Q: What does PBEsol give for ordered ZnSe0.5S0.5 (P2, #3)?
A: The mean nearest-neighbour (NN) distance of sulfur for a coordination number of 4 is 2.367 Å.